Calculated properties

Within r2SCAN+rVV10, monoclinic C₁₂H₁₀N₄O₂ (P2₁/c) is found to have a mean Bader charge (C) of 0.50 e, a mean Bader charge (H) of 0.17 e, a mean Bader charge (O) of -1.21 e and a mean Bader charge (N) of -1.34 e.
Within r2SCAN+rVV10, rhombohedral ordered Cs₀.₅Rb₀.₁₂₅K₀.₃₇₅I (R3̄m) is found to have a mean Bader charge (Cs) of 0.81 e, a mean Bader charge (Rb) of 0.82 e, a mean Bader charge (K) of 0.84 e and a mean Bader charge (I) of -0.82 e.
Within r2SCAN, monoclinic HfNi₃Zn₉ (C2/m) is found to have a mean Bader charge (Hf) of 1.60 e, a mean Bader charge (Ni) of -0.45 e and a mean Bader charge (Zn) of -0.03 e.
Within r2SCAN, orthorhombic Li₂AgIrF₈ (Cmmm) is found to have a mean Bader charge (Li) of 0.93 e, a mean Bader charge (Ag) of 1.22 e, a mean Bader charge (Ir) of 2.23 e and a mean Bader charge (F) of -0.66 e.
trigonal Ti₃FeCo₂ (P3̄m1) was studied in r2SCAN, where its mean Bader charge (Ti) equals 1.30 e, its mean Bader charge (Fe) equals -1.30 e and its mean Bader charge (Co) equals -1.30 e.
Within r2SCAN, hexagonal Y₄AuC₂S (P6̄m2) is found to have a mean Bader charge (Y) of 1.82 e, a mean Bader charge (Au) of -1.21 e, a mean Bader charge (C) of -2.29 e and a mean Bader charge (S) of -1.48 e.
orthorhombic Y₃Rh₄Sn₄ (Immm) was studied in r2SCAN, where its mean Bader charge (Y) equals 1.73 e, its mean Bader charge (Rh) equals -1.05 e and its mean Bader charge (Sn) equals -0.24 e.
Within r2SCAN+rVV10, monoclinic Bi₂SbS₄I (C2/m) is found to have a mean Bader charge (Bi) of 1.32 e, a mean Bader charge (Sb) of 1.30 e, a mean Bader charge (S) of -0.86 e and a mean Bader charge (I) of -0.50 e.
tetragonal KSb₄F₁₃ (I4̄) was studied in r2SCAN, where its mean Bader charge (K) equals 0.93 e, its mean Bader charge (Sb) equals 2.25 e and its mean Bader charge (F) equals -0.76 e.
Within r2SCAN, monoclinic K₂Ru₃O₈ (C2/m) is found to have a mean Bader charge (K) of 0.88 e, a mean Bader charge (Ru) of 1.99 e and a mean Bader charge (O) of -0.97 e.
monoclinic KEuSiS₄ (P2₁/m) was studied in r2SCAN, where its mean Bader charge (K) equals 0.86 e, its mean Bader charge (Eu) equals 1.79 e, its mean Bader charge (Si) equals 2.71 e and its mean Bader charge (S) equals -1.34 e.
tetragonal TlVCl₄ (I4₁/amd) was studied in r2SCAN+U+rVV10, where its mean Bader charge (Tl) equals 0.80 e, its mean Bader charge (V) equals 1.74 e and its mean Bader charge (Cl) equals -0.64 e.
Within r2SCAN+rVV10, orthorhombic La₂ZnTe (Cmcm) is found to have a mean Bader charge (La) of 1.33 e, a mean Bader charge (Zn) of -1.23 e and a mean Bader charge (Te) of -1.42 e.
Within r2SCAN+rVV10, orthorhombic MgMnSe₂ (Pna2₁) is found to have a mean Bader charge (Mg) of 1.65 e, a mean Bader charge (Mn) of 1.14 e and a mean Bader charge (Se) of -1.39 e.
Within r2SCAN, orthorhombic Y₄Pt₃Zn (Imm2) is found to have a mean Bader charge (Y) of 1.69 e, a mean Bader charge (Pt) of -1.90 e and a mean Bader charge (Zn) of -1.04 e.
Within r2SCAN+rVV10, triclinic C₁₅H₁₄BrNO (P1) is found to have a mean Bader charge (C) of 0.12 e, a mean Bader charge (H) of 0.06 e, a mean Bader charge (O) of -1.16 e, a mean Bader charge (N) of -1.31 e and a mean Bader charge (Br) of -0.09 e.
Within r2SCAN+rVV10, rhombohedral Tl₄AgPu₃S₈ (R3̄m) is found to have a mean Bader charge (Tl) of 0.60 e, a mean Bader charge (Ag) of 0.51 e, a mean Bader charge (Pu) of 1.90 e and a mean Bader charge (S) of -1.08 e.
orthorhombic Ba₂Ag₅In₃ (Ibam) was studied in r2SCAN, where its mean Bader charge (Ba) equals 1.30 e, its mean Bader charge (Ag) equals -0.52 e and its mean Bader charge (In) equals 0.01 e.
Within r2SCAN, hexagonal LaAg₂In (P6₃/mmc) is found to have a mean Bader charge (La) of 1.49 e, a mean Bader charge (Ag) of -0.68 e and a mean Bader charge (In) of -0.12 e.
Within r2SCAN, cubic Y₁₂MgNi₆ (Im3̄) is found to have a mean Bader charge (Mg) of -1.62 e and a mean Bader charge (Ni) of -1.85 e.
orthorhombic Nd₃NbO₇ (Cmcm) was studied in r2SCAN, where its mean Bader charge (Nd) equals 2.22 e, its mean Bader charge (Nb) equals 2.87 e and its mean Bader charge (O) equals -1.36 e.
Within r2SCAN, trigonal ZnAl₂ (P3̄m1) is found to have a mean Bader charge (Zn) of -0.38 e and a mean Bader charge (Al) of 0.19 e.
Within r2SCAN+rVV10, orthorhombic BaLaMnSe₃ (Cmcm) is found to have a mean Bader charge (Ba) of 1.43 e, a mean Bader charge (La) of 1.68 e, a mean Bader charge (Mn) of 0.83 e and a mean Bader charge (Se) of -1.31 e.
triclinic PbMo₂O₅(SeO₃)₂ (P1̄) was studied in r2SCAN+rVV10, where its mean Bader charge (Pb) equals 1.57 e, its mean Bader charge (Mo) equals 2.79 e, its mean Bader charge (Se) equals 2.11 e and its mean Bader charge (O) equals -1.03 e.
Within r2SCAN, cubic La₃Rh₃Te₄ (I4̄3d) is found to have a mean Bader charge (La) of 1.57 e, a mean Bader charge (Rh) of -0.73 e and a mean Bader charge (Te) of -0.63 e.
G-phase Nb₆Fe₁₆Si₇ was studied in r2SCAN, where its mean Bader charge (Nb) equals 0.97 e, its mean Bader charge (Fe) equals -0.18 e and its mean Bader charge (Si) equals -0.43 e.
Ce2Pd21Si6 (Fm-3m) was studied in r2SCAN, where its mean Bader charge (Ce) equals 1.63 e, its mean Bader charge (Pd) equals -0.43 e and its mean Bader charge (Si) equals 0.96 e.
Within r2SCAN+rVV10, monoclinic Rb₃HClF (P2₁/m) is found to have a mean Bader charge (Rb) of 0.84 e, a mean Bader charge (H) of -0.78 e, a mean Bader charge (Cl) of -0.85 e and a mean Bader charge (F) of -0.88 e.
Within r2SCAN, Sr2MgPd3Ga4 (P-4m2) is found to have a mean Bader charge (Sr) of 1.39 e, a mean Bader charge (Mg) of 1.45 e, a mean Bader charge (Pd) of -1.09 e and a mean Bader charge (Ga) of -0.24 e.
Within r2SCAN, monoclinic Co₅Rh₂ (C2/c) is found to have a mean Bader charge (Co) of 0.18 e and a mean Bader charge (Rh) of -0.44 e.
rhombohedral Ca₃Cu₇Ag₂ (R3̄m) was studied in r2SCAN, where its mean Bader charge (Ca) equals 1.34 e, its mean Bader charge (Cu) equals -0.44 e and its mean Bader charge (Ag) equals -0.45 e.
monoclinic PtAuSb (C2/m) was studied in r2SCAN, where its mean Bader charge (Pt) equals -0.56 e, its mean Bader charge (Au) equals -0.24 e and its mean Bader charge (Sb) equals 0.80 e.